DFT results

Task: estimate the DFT-PBE result for a neutral aluminum vacancy defect (Vac_Al) in trigonal AlGaInAs3 (No. 156) (24-atom cell, from the pure elements) (remark: doubtful: it includes the strain energy of another functional's geometry).
Answer: formation enthalpy 3.3 eV

Measurements on ZrCl4 (P2/c) find a formation enthalpy of -980.52 kJ/mol (polycrystal, 298.15 K, chlorination calorimetry).
Task: estimate the PET-OMat-S+D3(BJ) (machine-learned potential) result for ZrCl4 (P2/c).
Answer: formation energy from the elements -2.1 eV per atom

Q: What does DFT (r2SCAN) give for the (100) surface of Hf3Zr2TiN6 (C2/m) (9.5 Å film) (remark: doubtful: it includes the strain energy of another functional's geometry)?
A: The surface energy γ is 2.8 J/m^2.

Q: What does DFT-PBEsol give for Al3GaAs3Sb (Pm) (remark: doubtful)?
A: The CBM effective mass is 0.12 m_e.

Q: What does PET-OMat-S (machine-learned potential) give for the (001) facet of tetragonal Zr2N (No. 136) (4.9 Å film)?
A: The surface energy γ is 2.0 J/m^2.

Task: estimate the DFT-PBEsol result for an antimony-for-zirconium substitution (Sb_Zr) (site 1 of 4) in rhombohedral ZrSiC2 (No. 160) (25% Sb) (remark: doubtful).
Answer: net magnetic moment of the simulation cell (spin only) 0.156 μ_B and max. atomic spin moment ms 0.055 μ_B

Q: What does DFT-PBEsol give for Sc6MgCdC2 (Fm-3m) (remark: doubtful)?
A: The N(E) within ~0.4 eV of EF is 0.964 states/eV per atom.

Q: What does DFT (LDA) give for an arsenic-for-selenium substitution (As_Se) in a sheet of GeSSe (1 in 12) (remark: doubtful)?
A: The net magnetic moment of the simulation cell (spin only) is 0.402 μ_B and the max. atomic spin moment ms is 0.034 μ_B.

Task: estimate the rev-vdW-DF2 result for a sheet of FeCoSeTe (Pmm2) (2 layers) (remark: doubtful).
Answer: ⟨dNN⟩ 2.334 angstrom, out-of-plane distance between the outermost atoms 8.636 angstrom and average layer-to-layer distance 5.673 angstrom

Q: What does DFT (LDA) give for a neutral Te vacancy (next to 6 Bi) in GeBi2Sb2Te7 (P-3m1) (36-atom cell, from the pure elements) (remark: doubtful)?
A: The formation enthalpy is 2.0 eV.

Q: What does PET-MAD-S 1.6+D3(BJ) (machine-learned potential) give for a neutral native bismuth interstitial (Bi_i) in monoclinic BiSb3Se3Te3 (No. 6) (40-atom cell, from the pure elements)?
A: The formation enthalpy is 1.6 eV.

Q: What does DFT-PBE give for TaFe2 (P63/mmc)?
A: The N(E) within ~0.4 eV of EF is 1.290 states/eV per atom, the spin polarization ratio near the Fermi energy is -10.15 % and the max. atomic spin moment ms is 1.353 μ_B.

Q: What does rev-vdW-DF2 give for the (110) facet of tetragonal PdPt (No. 141) (9.8 Å film)?
A: The electron work function is 5.3 eV.

Task: estimate the PET-OMAD-S (machine-learned potential) result for monoclinic GaIn3N4 (No. 8).
Answer: V/N 14 A^3/atom

Task: estimate the HSE06@PBE result for the (11-20) facet of trigonal AlIn3N4 (No. 156) (3.4 Å film).
Answer: calculated VBM–CBM gap 2.3 eV

Q: What does PBE+rVV10L give for a neutral tungsten vacancy defect (Vac_W) (next to 6 S) in trigonal W2S3Se (No. 156) (under +1% of biaxial strain in the (0001) plane, 24-atom cell, from the pure elements) (remark: doubtful: it includes the strain energy of another functional's geometry)?
A: The formation enthalpy is 6.1 eV.